{"formula": "GaAlBAs3", "sg": "P3m1", "case": "+2% biaxial strain in the (11-20) plane", "xc": "PET-OMat-S (machine-learned potential)", "elastic strain energy [meV/atom]": 8.236, "average in-plane stress (tensile positive) [GPa]": 3.160}
{"formula": "AlGaInP₃", "sg": "P3m1, trigonal", "case": "+0.8% uniaxial strain parallel to [0001]", "xc": "GFN1-xTB (tight binding)", "elastic strain energy [meV/atom]": 0.526, "σ_uniaxial (tensile > 0) [GPa]": 0.910}
{"formula": "3C-SiC", "sg": "F-43m", "case": "-3.6% biaxial strain in the (001) plane, other dimensions held", "xc": "DFT-LDA", "elastic strain energy [meV/atom]": 47.84, "average in-plane stress (tensile positive) [GPa]": -22.63}
{"formula": "InGaN2", "sg": "R3m", "case": "-0.5% uniaxial strain along [0001]", "xc": "PBE+D3", "elastic strain energy [meV/atom]": 0.338, "σ_uniaxial (tensile > 0) [GPa]": -1.293}
{"formula": "titanium(III) nitride", "case": "-0.5% (110) biaxial strain", "xc": "MEAM (force field)", "elastic strain energy [meV/atom]": 0.914, "average in-plane stress (tensile positive) [GPa]": -3.074}
{"formula": "KF", "sg": "Fm-3m", "case": "+1% biaxial strain in the (001) plane", "xc": "PBEsol+D3", "elastic strain energy [meV/atom]": 0.490, "average in-plane stress (tensile positive) [GPa]": 0.757}
{"formula": "indium mononitride", "case": "biaxially strained by +4.5% in the (0001) plane, cell otherwise fixed", "xc": "PET-MAD-S 1.6+D3(BJ) (machine-learned potential)", "elastic strain energy [meV/atom]": 58.92, "average in-plane stress (tensile positive) [GPa]": 12.26}
{"formula": "indium monophosphide", "case": "+1% (110) biaxial strain", "xc": "MACE-MPA-0 (machine-learned potential)", "elastic strain energy [meV/atom]": 2.023, "average in-plane stress (tensile positive) [GPa]": 1.205}
{"formula": "GaAl3N4", "sg": "I-42m", "case": "-4.5% biaxial strain in the (100) plane, other dimensions held", "xc": "GGA-PBEsol", "elastic strain energy [meV/atom]": 65.51, "average in-plane stress (tensile positive) [GPa]": -23.76}
{"formula": "delta′-niobium(III) nitride", "case": "+1% (0001) biaxial strain", "xc": "SevenNet-0 (machine-learned potential)", "elastic strain energy [meV/atom]": 2.599, "average in-plane stress (tensile positive) [GPa]": 3.883}
{"formula": "rock-salt CaTe", "sg": "Fm-3m", "case": "-3% biaxial strain in the (111) plane", "xc": "PET-OMAD-S (machine-learned potential)", "elastic strain energy [meV/atom]": 12.71, "average in-plane stress (tensile positive) [GPa]": -2.224}
{"formula": "ordered Ga₀.₅Al₀.₅N", "sg": "P4/mmm, tetragonal", "case": "-3% [001] uniaxial strain, lateral dimensions fixed", "xc": "GGA-PBEsol", "elastic strain energy [meV/atom]": 11.34, "σ_uniaxial (tensile > 0) [GPa]": -14.22}